{"formula": "surface pair a-Si3N4 (NH2 at 4.3 nm⁻², NH at 4.3 nm⁻²) versus a-SiO2 (OH at 4.1 nm⁻²)", "case": "initial uptake of HfCl4 after the inhibitor acetic acid (100 Pa; a full layer wherever it stays), precursor gas at 10 Pa", "xc": "transition-state theory on HSE06-D3(BJ)//r²SCAN+rVV10 (no better than guessing on published processes)", "remark": "r2SCAN+rVV10 missed its lab check on sticking probabilities; first steps on ideal surfaces, not a film's selectivity; one patch of a glass that a learned potential made; the limits are for a further step that takes 1 s or no time; the slab has a lower form; this approach missed its lab check on selectivity; uptake on Si3N4 may be too high; uptake on SiO2 may be too low", "lower limit of log10 of the uptake rate on Si3N4 over that on SiO2 (150 °C)": 0.0, "lower limit of log10 of the uptake rate on Si3N4 over that on SiO2 (250 °C)": -3.6, "upper limit of log10 of the uptake rate on Si3N4 over that on SiO2 (150 °C)": 3.6, "upper limit of log10 of the uptake rate on Si3N4 over that on SiO2 (250 °C)": 3.8}